{"compound": "Ni3Sb", "space_group": "Pm-3m", "system": "(111) surface, 4.2 Å film", "method": "PBEsol", "surface energy per unit area [J/m2]": 1.34}
{"compound": "Sc₈Si₃Te₄Se", "space_group": "R3̄m, #166", "system": "Mo_Sc defect (next to 3 Si and 3 Te), 1/16 substitution", "method": "r2SCAN+SOC", "density of states within about 0.4 eV of the Fermi energy [states/eV per atom]": 0.388}
{"compound": "KGeF₃", "system": "(100) film, about 14 Å thick, orientation given in the ordered crystal's axes, with rubidium in place of the outermost potassium", "method": "HSE06", "calculated direct gap Eg,dir [eV]": 4.511}
{"compound": "Co₂Pt₂Cu₃", "space_group": "C2/m, #12", "method": "EAM (force field)", "K0 [GPa]": 169}
{"compound": "YAsSe(010) surface", "space_group": "Pnma, #62", "system": "3.9-Å-thick slab", "method": "mTASK", "ionization energy [eV]": 5.23}
{"compound": "CaThI6", "space_group": "C2/m", "method": "MACE-MPA-0+D3(BJ) (machine-learned potential)", "cell volume per atom [Å³ per atom]": 43.8}
{"compound": "CsKZnSn", "space_group": "P2₁/m, #11", "system": "Ge_Sn defect, 1/8 substitution", "method": "HSE06", "energy of substitution [eV]": 0.31}
{"compound": "Cu₂Sn₃(0001) surface", "space_group": "R3̄c, #167", "system": "7.9-Å-thick slab", "method": "BEEF-vdW", "remark": "doubtful", "density of states within about 0.2 eV of the Fermi energy [states/eV per atom]": 0.609}